DFT results

Within transition-state theory on ωB97M-V//r2SCAN+rVV10, the reaction Mo(cht)(CO)2* + H2 → MoH(cht)(CO)2* + H* (with that H on an atom that held the fragment, with further changes of bonds) on Mo(cht)(CO)$_{2}$*-decorated amorphous HfO$_{2}$ (6.7 OH per nm²), made by Mo(cht)(CO)$_{3}$ → Mo(cht)(CO)$_{2}$* + CO (lateral cell area 1.19 nm², under 10 Pa of gas) (remark: not checked against measurements; one patch of a glass that a learned potential made; other bonds change too; the precursor's own reaction is doubtful; the product can fall back, so it assumes a further step that takes 1 s; the reference surface relaxed to a lower form; the saddle may be that of another motion; the surface rearranged as it relaxed; with estimated vibrations) is found to have a log10 of the net rate per site in s⁻¹ at 150 °C, ignoring competing reactions of -19.0, a log10 of the net rate per site in s⁻¹ at 250 °C, ignoring competing reactions of -17.4, a log10 of the net rate per site in s⁻¹ at 350 °C, ignoring competing reactions of -16.3 and a log10 of the net rate per site in s⁻¹ at 450 °C, ignoring competing reactions of -15.6.